According to transition-state theory on optB88-vdW//r2SCAN+rVV10, tris(cyclopentadienyl)lanthanum adsorbed on a full inhibitor layer of (dimethylamino)trimethylsilane (bound by SiMe3(NMe2) + H* → SiC3H9* + C2H7N; 2.5 per nm²), less one molecule per cell, on amorphous HfO2 with 6.7 OH per nm² (1.19 nm² cell) (remark: not checked against measurements; one patch of a glass that a learned potential made; with estimated vibrations) has a Arrhenius activation energy of molecular desorption (250 °C) of 1.50 eV, a log10 of the rate constant of molecular desorption in s⁻¹ (150 °C) of 1.6, a log10 of the rate constant of molecular desorption in s⁻¹ (250 °C) of 5.0 and a log10 of the rate constant of molecular desorption in s⁻¹ (350 °C) of 7.3. At the transition-state theory on r2SCAN+rVV10 level, HfCl4 adsorbed on a full inhibitor layer of (dimethylamino)dimethyl(3,3,3-trifluoropropyl)silane (bound by SiMe2(C2H4CF3)(NMe2) + H* → SiC5H10F3* + C2H7N; 2.1 per nm²), less one molecule per cell, on amorphous SiO2 surface with an OH density of 4.1 nm⁻² (simulation cell cross-section 1.45 nm²) (remark: not checked against measurements; one patch of a glass that a learned potential made; the slab has a lower form; with estimated vibrations) shows a Arrhenius activation energy of molecular desorption (250 °C) of 0.93 eV, a log10 of the prefactor of molecular desorption in s⁻¹ (250 °C) of 17.8, a log10 of the rate constant of molecular desorption in s⁻¹ (150 °C) of 6.7, a log10 of the rate constant of molecular desorption in s⁻¹ (250 °C) of 8.8 and a log10 of the rate constant of molecular desorption in s⁻¹ (350 °C) of 10.3.